Formula & System & Method & Remark & Initial-state ΔBE(O 1s) vs. the O mean in the defect-free film [eV] & ΔEB(O 1s, initial state) with respect to the same site in the defect-free cell [eV] \\
\hline
amorphous indium zinc oxide with an atomic In:Zn ratio of 5:1 & O atom (bonded to 3 In and 1 Zn; 3.16 Å from the defect) at an O vacancy holding two H (charge 0; as two H on metals; the missing O was bonded to 2 In and 1 Zn; nearest metals Zn at 2.0 Å, In at 2.2 Å, In at 2.5 Å, Zn at 2.7 Å and In at 3.5 Å) & DFT (r2SCAN) & not checked against measurements; a learned potential made the glass; includes a lasting rearrangement of the glass; with the core hole its sign may differ & -0.08 & -0.39 \\
amorphous indium gallium oxide with an atomic In:Ga ratio of 1:2 & O atom (bonded to 1 In and 2 Ga; 3.16 Å from the defect) at interstitial H (charge +1; as a hydroxyl; nearest metals Ga at 2.4 Å, In at 2.6 Å, In at 2.7 Å, In at 2.9 Å and Ga at 3.1 Å) & DFT (r2SCAN) & not checked against measurements; a learned potential made the glass; without the cell's charged background, about 0.2 eV higher per unit of positive charge; with the core hole its sign may differ & -0.34 & 0.04 \\
amorphous In-Ga-Zn oxide (In:Ga:Zn = 3:2:1) & O atom (bonded to 4 In; 3.73 Å from the defect) at an O vacancy holding two H (charge 0; as two H on metals; the missing O was bonded to 1 In and 2 Ga; nearest metals Ga at 2.1 Å, In at 2.1 Å, Ga at 2.4 Å, Ga at 3.2 Å and In at 3.7 Å) & DFT (r2SCAN) & not checked against measurements; a learned potential made the glass; with the core hole its sign may differ & -0.42 & 0.12 \\
amorphous In-Ga-Zn-O (In:Ga:Zn = 2:3:1) & O atom (bonded to 2 In and 1 Ga; 3.62 Å from the defect) at an O vacancy holding two H (charge 0; as two H on metals; the missing O was bonded to 1 In and 2 Ga; nearest metals In at 1.9 Å, Ga at 2.0 Å, Ga at 2.5 Å, Ga at 3.2 Å and Ga at 3.6 Å) & DFT (r2SCAN) & not checked against measurements; a learned potential made the glass; includes a lasting rearrangement of the glass; with the core hole its sign may differ & 0.00 & 0.03 \\
amorphous gallium zinc oxide with an atomic Ga:Zn ratio of 2:1 & O atom (bonded to 2 Ga and 1 Zn; to 3 Ga without the defect; 1.75 Å from the defect) at an O vacancy (charge +2; the missing O was bonded to 2 Ga and 1 Zn; nearest metals Zn at 1.9 Å, Ga at 2.5 Å, Ga at 2.8 Å, Ga at 2.8 Å and Ga at 3.2 Å) & DFT (r2SCAN) & not checked against measurements; a learned potential made the glass; without the cell's charged background, about 0.2 eV higher per unit of positive charge; with the core hole its sign may differ & 0.76 & 0.34 \\
amorphous InGaZnO4 quenched at 3 K/ps & O atom (bonded to 3 In and 1 Ga; to 2 In and 1 Ga without the defect; 2.58 Å from the defect) at an O vacancy with one H 4.4 Å away (charge +1; as H on metal; the missing O was bonded to 2 Ga and 1 Zn; the metals nearest to the vacant site are Ga at 1.8 Å, Ga at 2.0 Å, Zn at 2.7 Å, Zn at 2.9 Å and Zn at 3.2 Å) & DFT (r2SCAN) & not checked against measurements; a learned potential made the glass; without the cell's charged background, about 0.2 eV higher per unit of positive charge; with the core hole its sign may differ & 0.18 & 0.13 \\
amorphous indium gallium oxide with an atomic In:Ga ratio of 1:5 & O atom (bonded to 1 In and 2 Ga; 2.92 Å from the defect) at interstitial H (charge -1; as H on metal; nearest metals Ga at 1.5 Å, Ga at 3.0 Å, Ga at 3.0 Å, Ga at 3.2 Å and Ga at 3.3 Å) & DFT (r2SCAN) & not checked against measurements; a learned potential made the glass; usually not the lowest form at this charge; without the cell's charged background, about 0.2 eV higher per unit of positive charge; with the core hole its sign may differ & -0.10 & 0.14 \\
amorphous indium zinc oxide with an atomic In:Zn ratio of 1:2 & O atom (bonded to 2 In and 2 Zn; 2.48 Å from the defect) at interstitial H (charge -1; as a hydroxyl; nearest metals Zn at 2.2 Å, In at 2.5 Å, Zn at 2.5 Å, Zn at 2.6 Å and Zn at 2.7 Å) & DFT (r2SCAN) & not checked against measurements; a learned potential made the glass; it may ionize in a larger cell; metals trap two of the electrons, and in HSE06 such forms are almost never as stable as charge +1; includes a lasting rearrangement of the glass; without the cell's charged background, about 0.2 eV higher per unit of positive charge; with the core hole its sign may differ & -0.23 & -0.44 \\
amorphous In-Ga-Zn-O (In:Ga:Zn = 1:1:2) & O atom (bonded to 2 In and 2 Zn; 3.18 Å from the defect) at an O vacancy holding one H (charge +1; as H on metal; the missing O was bonded to 2 In and 2 Zn; nearest metals Zn at 1.7 Å, In at 2.2 Å, In at 2.5 Å, Zn at 2.7 Å and Ga at 3.2 Å) & DFT (r2SCAN) & not checked against measurements; a learned potential made the glass; without the cell's charged background, about 0.2 eV higher per unit of positive charge; with the core hole its sign may differ & -0.36 & -0.32 \\
amorphous indium zinc oxide with an atomic In:Zn ratio of 2:1 & O atom (bonded to 5 In; to 4 In without the defect; 3.37 Å from the defect) at interstitial H (charge +1; as a hydroxyl; nearest metals In at 2.6 Å, In at 2.7 Å, In at 3.0 Å, In at 3.1 Å and In at 3.1 Å) & DFT (r2SCAN) & not checked against measurements; a learned potential made the glass; includes a lasting rearrangement of the glass; without the cell's charged background, about 0.2 eV higher per unit of positive charge; with the core hole its sign may differ & -0.20 & -0.27 \\
amorphous In-Ga-Zn-O (In:Ga:Zn = 4:1:1) & O atom (bonded to 2 In and 2 Zn; 3.08 Å from the defect) at interstitial H (charge -1; as a hydroxyl; nearest metals Zn at 2.3 Å, In at 2.6 Å, In at 2.6 Å, Zn at 2.9 Å and In at 3.0 Å) & DFT (r2SCAN) & not checked against measurements; a learned potential made the glass; it may ionize in a larger cell; metals trap two of the electrons, and in HSE06 such forms are almost never as stable as charge +1; without the cell's charged background, about 0.2 eV higher per unit of positive charge; with the core hole its sign may differ & 0.36 & 0.09 \\
amorphous indium zinc oxide with an atomic In:Zn ratio of 1:5 & O atom (bonded to 2 In and 2 Zn; 2.84 Å from the defect) at interstitial H (charge -1; as H on metal; nearest metals Zn at 1.7 Å, Zn at 1.7 Å, Zn at 2.6 Å, In at 2.6 Å and In at 3.3 Å) & DFT (r2SCAN) & not checked against measurements; a learned potential made the glass; usually not the lowest form at this charge; without the cell's charged background, about 0.2 eV higher per unit of positive charge; with the core hole its sign may differ & 0.27 & 0.14 \\
amorphous In-Ga-Zn oxide (In:Ga:Zn = 1:3:6) & O atom (bonded to 1 Ga and 3 Zn; 3.82 Å from the defect) at an O vacancy (charge +2; the missing O was bonded to 4 Zn; nearest metals Zn at 2.1 Å, Zn at 2.6 Å, Zn at 2.8 Å, Zn at 2.9 Å and Ga at 3.5 Å) & DFT (r2SCAN) & not checked against measurements; a learned potential made the glass; without the cell's charged background, about 0.2 eV higher per unit of positive charge; with the core hole its sign may differ & 0.83 & 0.45 \\
amorphous In-Ga-Zn oxide (In:Ga:Zn = 1:2:1) & O atom (bonded to 1 In and 2 Zn; 2.15 Å from the defect) at interstitial H (charge +1; as a hydroxyl; nearest metals Ga at 2.5 Å, In at 2.7 Å, In at 3.0 Å, Zn at 3.0 Å and Ga at 3.1 Å) & DFT (r2SCAN) & not checked against measurements; a learned potential made the glass; without the cell's charged background, about 0.2 eV higher per unit of positive charge; with the core hole its sign may differ & 0.03 & 0.30 \\
amorphous indium zinc oxide with an atomic In:Zn ratio of 1:3 & O atom (bonded to 4 Zn; 3.33 Å from the defect) at an O vacancy holding one H (charge -1; as H on metal; the missing O was bonded to 3 In and 1 Zn; nearest metals Zn at 1.8 Å, In at 1.9 Å, Zn at 2.0 Å, In at 2.8 Å and In at 3.7 Å) & DFT (r2SCAN) & not checked against measurements; a learned potential made the glass; it may ionize in a larger cell; metals trap two of the electrons, and in HSE06 such forms are almost never as stable as charge +1; includes a lasting rearrangement of the glass; without the cell's charged background, about 0.2 eV higher per unit of positive charge; with the core hole its sign may differ & 0.12 & -0.11 \\
amorphous gallium zinc oxide with an atomic Ga:Zn ratio of 1:1 & O atom (bonded to 2 Ga and 1 Zn; to 2 Ga and 2 Zn without the defect; 3.43 Å from the defect) at an O vacancy (charge +2; the missing O was bonded to 2 Ga and 1 Zn; nearest metals Zn at 2.1 Å, Ga at 2.1 Å, Ga at 2.5 Å, Ga at 3.1 Å and Ga at 3.7 Å) & DFT (r2SCAN) & not checked against measurements; a learned potential made the glass; includes a lasting rearrangement of the glass; without the cell's charged background, about 0.2 eV higher per unit of positive charge; with the core hole its sign may differ & 0.10 & -0.69 \\
amorphous In-Ga-Zn-O (In:Ga:Zn = 1:1:4) & O atom (bonded to 1 Ga and 2 Zn; 3.68 Å from the defect) at an O vacancy with one H 2.9 Å away (charge -1; as H on metal; the missing O was bonded to 4 Zn; the metals nearest to the vacant site are Zn at 1.1 Å, Zn at 1.6 Å, Zn at 2.2 Å, Zn at 3.2 Å and Zn at 3.3 Å) & DFT (r2SCAN) & not checked against measurements; a learned potential made the glass; metals trap two of the electrons, and in HSE06 such forms are almost never as stable as charge +1; includes a lasting rearrangement of the glass; without the cell's charged background, about 0.2 eV higher per unit of positive charge; with the core hole its sign may differ & 0.39 & 0.12 \\
amorphous In-Ga-Zn-O (In:Ga:Zn = 1:4:1) & O atom (bonded to 2 In and 1 Ga; 3.37 Å from the defect) at interstitial H (charge -1; as a hydroxyl; nearest metals Ga at 2.4 Å, Ga at 2.5 Å, In at 2.5 Å, Ga at 3.3 Å and Ga at 3.5 Å) & DFT (r2SCAN) & not checked against measurements; a learned potential made the glass; the structure isn't a minimum in HSE06; metals trap two of the electrons, and in HSE06 such forms are almost never as stable as charge +1; includes a lasting rearrangement of the glass; without the cell's charged background, about 0.2 eV higher per unit of positive charge; with the core hole its sign may differ & 0.14 & 0.01 \\
amorphous In-Ga oxide (In:Ga = 2:1) & O atom (bonded to 2 In and 1 Ga; 2.98 Å from the defect) at interstitial H (charge -1; as H on metal; nearest metals In at 1.9 Å, In at 1.9 Å, Ga at 2.3 Å, In at 3.2 Å and Ga at 3.3 Å) & DFT (r2SCAN) & not checked against measurements; a learned potential made the glass; usually not the lowest form at this charge; without the cell's charged background, about 0.2 eV higher per unit of positive charge; with the core hole its sign may differ & 0.18 & 0.12 \\
amorphous Ga-Zn oxide (Ga:Zn = 1:5) & O atom (bonded to 1 Ga and 3 Zn; 3.12 Å from the defect) at an O vacancy holding two H (charge 0; as two H on metals; the missing O was bonded to 4 Zn; nearest metals Zn at 1.6 Å, Zn at 2.1 Å, Zn at 2.1 Å, Zn at 2.7 Å and Zn at 3.5 Å) & DFT (r2SCAN) & not checked against measurements; a learned potential made the glass; includes a lasting rearrangement of the glass; with the core hole its sign may differ & 0.63 & 0.24 \\
amorphous In-Ga-Zn-O (In:Ga:Zn = 5:1:6) & O atom (bonded to 3 In and 1 Zn; 3.69 Å from the defect) at two interstitial H from a split H2 (charge 0; as one H on metal and a hydroxyl; the metals nearest to either H are Zn at 1.7 Å, Zn at 1.8 Å, In at 2.7 Å, Zn at 2.7 Å and Zn at 2.7 Å) & DFT (r2SCAN) & not checked against measurements; a learned potential made the glass; with the core hole its sign may differ & 0.30 & 0.05 \\
amorphous indium zinc oxide with an atomic In:Zn ratio of 1:1 & O atom (bonded to 2 In and 2 Zn; 3.25 Å from the defect) at interstitial H (charge -1; as a hydroxyl; nearest metals In at 2.5 Å, In at 2.5 Å, In at 2.7 Å, Zn at 2.8 Å and In at 2.9 Å) & DFT (r2SCAN) & not checked against measurements; a learned potential made the glass; it may ionize in a larger cell; metals trap two of the electrons, and in HSE06 such forms are almost never as stable as charge +1; without the cell's charged background, about 0.2 eV higher per unit of positive charge; with the core hole its sign may differ & 0.35 & 0.07 \\
amorphous In-Ga oxide (In:Ga = 3:1) & O atom (bonded to 2 In and 2 Ga; to 1 In and 2 Ga without the defect; 2.47 Å from the defect) at interstitial H (charge -1; as H on metal; nearest metals Ga at 1.7 Å, In at 2.0 Å, Ga at 2.6 Å, In at 3.6 Å and Ga at 3.7 Å) & DFT (r2SCAN) & not checked against measurements; a learned potential made the glass; usually not the lowest form at this charge; without the cell's charged background, about 0.2 eV higher per unit of positive charge; with the core hole its sign may differ & 0.19 & -0.24 \\
amorphous gallium zinc oxide with an atomic Ga:Zn ratio of 5:1 & O atom (bonded to 2 Ga and 1 Zn; 3.93 Å from the defect) at interstitial H (charge -1; as a hydroxyl; nearest metals Ga at 2.5 Å, Zn at 2.6 Å, Ga at 2.7 Å, Zn at 2.8 Å and Ga at 3.0 Å) & DFT (r2SCAN) & not checked against measurements; a learned potential made the glass; metals trap two of the electrons; without the cell's charged background, about 0.2 eV higher per unit of positive charge; with the core hole its sign may differ & -0.07 & 0.11 \\
In2O3 in the amorphous state & O atom (neighbours In at 2.20 Å (which has 4 O), In at 2.23 Å (6 O), In at 2.32 Å (5 O), In at 2.42 Å (5 O); 2.43 Å from the defect) at an O vacancy holding one H (charge +1; as H on metal; the missing O was bonded to 3 In; nearest metals In at 2.1 Å, In at 2.2 Å, In at 2.3 Å, In at 3.1 Å and In at 3.2 Å) & DFT (r2SCAN) & not checked against measurements; a learned potential made the glass; without the cell's charged background, about 0.2 eV higher per unit of positive charge; with the core hole its sign may differ & -0.09 & 0.54 \\
amorphous In-Ga-Zn-O (In:Ga:Zn = 2:1:1) & O atom (bonded to 2 In and 1 Ga; to 3 In and 1 Ga without the defect; 2.70 Å from the defect) at an O vacancy holding two H (charge 0; as two H on metals; the missing O was bonded to 3 In; nearest metals In at 1.9 Å, In at 2.1 Å, In at 2.3 Å, In at 3.1 Å and Ga at 3.4 Å) & DFT (r2SCAN) & not checked against measurements; a learned potential made the glass; with the core hole its sign may differ & -0.13 & -0.18 \\
amorphous indium gallium oxide with an atomic In:Ga ratio of 1:1 & O atom (bonded to 2 In and 2 Ga; 2.89 Å from the defect) at an O vacancy (charge 0; the missing O was bonded to 3 Ga; nearest metals Ga at 1.4 Å, Ga at 1.9 Å, Ga at 2.3 Å, In at 3.4 Å and Ga at 3.7 Å) & DFT (r2SCAN) & not checked against measurements; a learned potential made the glass; with the core hole its sign may differ & 0.06 & 0.03 \\
amorphous In-Ga-Zn oxide (In:Ga:Zn = 2:1:3) & O atom (bonded to 2 In, 1 Ga and 1 Zn; to 1 In, 1 Ga and 1 Zn without the defect; 2.33 Å from the defect) at an O vacancy with one H 2.2 Å away (charge -1; as H on metal; the missing O was bonded to 1 Ga and 2 Zn; the metals nearest to the vacant site are In at 1.6 Å, In at 1.8 Å, Ga at 2.5 Å, Zn at 2.6 Å and Zn at 3.2 Å) & DFT (r2SCAN) & not checked against measurements; a learned potential made the glass; the structure isn't a minimum in HSE06; metals trap two of the electrons, and in HSE06 such forms are almost never as stable as charge +1; includes a lasting rearrangement of the glass; without the cell's charged background, about 0.2 eV higher per unit of positive charge; with the core hole its sign may differ & 0.24 & 0.52 \\
amorphous In-Ga-Zn-O (In:Ga:Zn = 10:1:1) & O atom (bonded to 3 In and 1 Zn; 2.72 Å from the defect) at an O vacancy (charge +2; the missing O was bonded to 2 In and 1 Zn; nearest metals Zn at 1.7 Å, In at 2.5 Å, In at 2.6 Å, In at 3.4 Å and In at 3.5 Å) & DFT (r2SCAN) & not checked against measurements; a learned potential made the glass; without the cell's charged background, about 0.2 eV higher per unit of positive charge; with the core hole its sign may differ & 0.31 & 0.56 \\
amorphous gallium zinc oxide with an atomic Ga:Zn ratio of 1:2 & O atom (bonded to 3 Ga and 1 Zn; to 3 Ga without the defect; 2.90 Å from the defect) at an O vacancy holding one H (charge +1; as H on metal; the missing O was bonded to 1 Ga and 2 Zn; nearest metals Ga at 1.7 Å, Zn at 2.0 Å, Zn at 2.1 Å, Ga at 3.0 Å and Zn at 3.4 Å) & DFT (r2SCAN) & not checked against measurements; a learned potential made the glass; without the cell's charged background, about 0.2 eV higher per unit of positive charge; with the core hole its sign may differ & 0.77 & 0.43 \\
amorphous In-Ga-Zn oxide (In:Ga:Zn = 2:1:2) & O atom (bonded to 1 In and 3 Zn; 2.76 Å from the defect) at interstitial H (charge -1; as H on metal; nearest metals In at 1.8 Å, In at 2.0 Å, Zn at 2.4 Å, Zn at 2.7 Å and In at 3.2 Å) & DFT (r2SCAN) & not checked against measurements; a learned potential made the glass; usually not the lowest form at this charge; without the cell's charged background, about 0.2 eV higher per unit of positive charge; with the core hole its sign may differ & -0.01 & 0.07 \\